First-principles data

crystal & space group & method & formation energy [eV/atom] \\
\hline
AgIn3Sb2Te2 & P-4m2 & HSE06 hybrid DFT & -0.32 \\